Calculated properties

compound  theory  remark  result
Ir (001)/anti-anatase-type Mo2N (001)  r2SCAN+rVV10  this method failed its lab check  work of separation 4.85 J m-2; adhesion work (no more than twice the surface energy of the metal) 4.85 J m-2; equilibrium wetting angle θeq 69 °
P6/mmm YbSi2(10-11) on P-4m2 AlInP2(100) [zincblende (110)]  r2SCAN+rVV10  this method failed a lab check: work of separation  work of separation 1.36 J m-2